Computed values

compound	space group	system	theory	result
iron digermanide	No. 140	Rh_Fe center, 1 out of 8	DFT-PBEsol	unit cell dimension a 5.818 Å; unit-cell parameter c 4.951 Å; mean dopant-site bond length (CN = 10) 2.564 Å; atomic volume change ΔΩ/Ω_0 1.874 %
Hf2NbWC4	No. 2	Mo_Nb center, 1 out of 4	DFT-r2SCAN	unit cell dimension a 3.183 Å; unit cell dimension b 5.507 Å; unit-cell parameter c 5.546 Å; mean dopant-site bond length (CN = 6) 2.246 Å; atomic volume change ΔΩ/Ω_0 -0.469 %
GeBi2Te4	No. 166	Ca_Bi center, 25% Ca doping	r2SCAN+rVV10	unit cell dimension a 4.299 Å; unit-cell parameter c 41.76 Å; mean dopant-site bond length (CN = 6) 3.155 Å; atomic volume change ΔΩ/Ω_0 -2.060 %
SrIrZn2	No. 194	Al_Zn center, 1 out of 16	DFT-r2SCAN	unit cell dimension a 4.300 Å; unit-cell parameter c 10.80 Å; mean dopant-site bond length (CN = 6) 2.559 Å; atomic volume change ΔΩ/Ω_0 0.605 %
Pd7CuAs2	No. 139	-	DFT-r2SCAN	unit cell dimension a 3.978 Å; unit-cell parameter c 19.82 Å; mass density 10.14 g/cc; average nearest-neighbour interatomic distance 2.539 Å; minimum nearest-neighbour distance 2.464 Å
BaAg3In	No. 107	-	DFT-r2SCAN	unit cell dimension a 5.071 Å; unit-cell parameter c 10.18 Å; mass density 7.301 g/cc; average nearest-neighbour interatomic distance 2.931 Å; minimum nearest-neighbour distance 2.757 Å
Tl2PtCl6	Fm-3m	Te substituting for Cl, 1 in 24	DFT-r2SCAN	unit cell dimension a 9.898 Å; d_avg (doped site to nearest atom) 2.588 Å; atomic volume change ΔΩ/Ω_0 1.601 %
Chevrel-phase NpMo6Se8	-	vanadium replacing Mo, 1 out of 12	DFT-PBEsol	unit cell dimension a 9.215 Å; unit-cell parameter c 11.85 Å; mean dopant-site bond length (CN = 9) 2.606 Å; atomic volume change ΔΩ/Ω_0 -0.635 %
La2GaAl7	P-4m2	-	DFT-PBEsol	unit cell dimension a 4.316 Å; unit-cell parameter c 11.09 Å
HfMoN	P3m1	C substituting for N, 1 in 9	DFT-r2SCAN	unit cell dimension a 3.144 Å; unit-cell parameter c 4.814 Å; mean dopant-site bond length (CN = 6) 2.180 Å; atomic volume change ΔΩ/Ω_0 0.265 %
Ba2Nb5O9	No. 123	Gd_Ba center, 1 out of 4	DFT-PBEsol	unit cell dimension a 4.153 Å; unit-cell parameter c 12.08 Å; atomic volume change ΔΩ/Ω_0 -0.677 %
palmierite-type strontium orthovanadate	-	Na_Sr center (10-fold site), 1 out of 6	DFT-r2SCAN	unit cell dimension a 5.607 Å; unit-cell parameter c 20.01 Å; mean dopant-site bond length (CN = 10) 2.732 Å; atomic volume change ΔΩ/Ω_0 -0.610 %
LuCuCoP2	No. 22	-	DFT-r2SCAN	unit cell dimension a 5.372 Å; unit cell dimension b 5.382 Å; unit-cell parameter c 9.473 Å; mass density 8.716 g/cc; average nearest-neighbour interatomic distance 2.396 Å; average distance from P to its 5 nearest neighbors 2.267 Å
La2CoCuC	No. 123	Pt_Cu center, 1 out of 6	DFT-r2SCAN	unit cell dimension a 5.312 Å; unit-cell parameter c 3.600 Å; mean dopant-site bond length (CN = 8) 3.172 Å; atomic volume change ΔΩ/Ω_0 0.037 %
ScIn4N5	No. 8	-	DFT-HSE06	unit cell dimension a 11.63 Å; unit cell dimension b 3.515 Å; unit-cell parameter c 8.582 Å; mass density 6.257 g/cc; average nearest-neighbour interatomic distance 2.132 Å; cell angle beta (conventional cell) 119.6 °
Sc2Zn2Sn	No. 127	-	DFT-r2SCAN	unit cell dimension a 6.802 Å; unit-cell parameter c 4.212 Å
Ge3S2Se	No. 11	P_S center (site 2 of 2), 1 out of 8	r2SCAN+rVV10	unit cell dimension a 5.635 Å; unit cell dimension b 3.623 Å; unit-cell parameter c 12.86 Å; mean dopant-site bond length (CN = 3) 2.436 Å; atomic volume change ΔΩ/Ω_0 -0.278 %
Ba3Mn2S6	No. 69	Cs_Ba center (8-fold site), 1 out of 9	DFT-PBEsol	unit cell dimension a 6.509 Å; unit cell dimension b 6.499 Å; unit-cell parameter c 25.36 Å; mean dopant-site bond length (CN = 8) 3.297 Å; atomic volume change ΔΩ/Ω_0 1.126 %
Li2Ti6O13	C2/m	In substituting for Ti (site 2 of 3), 1 in 12	DFT-r2SCAN	unit cell dimension a 15.45 Å; unit cell dimension b 3.766 Å; unit-cell parameter c 9.201 Å; mean dopant-site bond length (CN = 6) 2.173 Å; atomic volume change ΔΩ/Ω_0 1.786 %
Al7P3As4	No. 1	Ge_As center (site 4 of 4), 1 out of 8	DFT-r2SCAN	unit cell dimension a 3.918 Å; unit cell dimension b 6.848 Å; unit-cell parameter c 11.98 Å; mean dopant-site bond length (CN = 4) 2.465 Å; atomic volume change ΔΩ/Ω_0 0.344 %
La6GeBi2Te3	No. 12	-	DFT-r2SCAN	unit cell dimension a 20.11 Å; unit cell dimension b 4.600 Å; unit-cell parameter c 9.268 Å
Ru2PtNiAl4	No. 123	-	DFT-r2SCAN	unit cell dimension a 3.011 Å; unit-cell parameter c 11.59 Å; mass density 8.907 g/cc; average nearest-neighbour interatomic distance 2.560 Å; minimum nearest-neighbour distance 2.541 Å
Mo3VS6Se2	No. 44	-	r2SCAN+D3(BJ)	unit cell dimension a 3.204 Å; unit cell dimension b 24.64 Å; unit-cell parameter c 5.551 Å
InGa3As3Sb	No. 156	Si_As center (next to 3 Ga and 1 In), 1 out of 12	DFT-r2SCAN	unit cell dimension a 4.136 Å; unit-cell parameter c 13.80 Å; mean dopant-site bond length (CN = 4) 2.455 Å; atomic volume change ΔΩ/Ω_0 -0.799 %